First-principles data

| Compound | Symmetry | Method | Reflectance at 450 nm [%] | Reflectance at 550 nm [%] | Reflectance at 633 nm [%] | Reflectance at 650 nm [%] |
|---|---|---|---|---|---|---|
| IrPt2Au | R-3m | r²SCAN | 68 | 72 | 74 | 74 |
| CaZrCu2 | P4/mmm | r²SCAN | 40 | 47 | 50 | 49 |
| Ti4Ir2Zn3 | C2/m | r²SCAN | 45 | 48 | 52 | 54 |
| Y3Co2Pd | P4/mmm | r²SCAN | 46 | 50 | 49 | 50 |
| Ag5Au2Zn4 | C2/m | r²SCAN | 65 | 73 | 86 | 87 |
| La4Ni3Sn | Pmm2 | r²SCAN | 51 | 51 | 53 | 53 |
| Nb2Al3 | Fdd2 | r²SCAN | 49 | 48 | 48 | 48 |
| Ba2RhSn2 | C2/m | r²SCAN | 39 | 42 | 43 | 44 |
| La2Pd3Zn4Ga | P-4m2 | r²SCAN | 53 | 58 | 64 | 65 |
| SrRh3Ge2 | Imma | r²SCAN | 46 | 57 | 56 | 56 |
| GdFeCoSi2 | I-4m2 | r²SCAN | 40 | 39 | 47 | 48 |
| ordered Ta0.5Nb0.5W | F-43m | r²SCAN | 53 | 55 | 57 | 58 |
| Y2PO | Pmmn | r²SCAN | 25 | 26 | 20 | 20 |
| Sr3Pd2Pt7 | R-3m | r²SCAN | 56 | 63 | 64 | 64 |
| Y3Ag2Au | P-3m1 | r²SCAN | 32 | 40 | 53 | 56 |
| Hg2HfCl5 | P-1 | r2SCAN+rVV10 | 14 | 12 | 12 | 13 |